{"compound": "amorphous ZrO2 on amorphous SiO2", "system": "mean line of the regular Si atoms inside the amorphous SiO2 in a stack", "method": "PBEsol on HSE06 geometries", "remark": "one small model of the interface; the frozen core made Si's shifts 12% too large in test molecules", "1σ site-to-site variation in initial-state ΔBE(Si 2p) [eV]": 0.19}
{"compound": "SiO2 on Si(001) (model 2)", "system": "mean line of the regular Si atoms inside the Si in a stack", "method": "PBEsol on HSE06 geometries", "remark": "one small model of the interface; the frozen core made Si's shifts 12% too large in test molecules", "1σ site-to-site variation in initial-state ΔBE(Si 2p) [eV]": 0.09}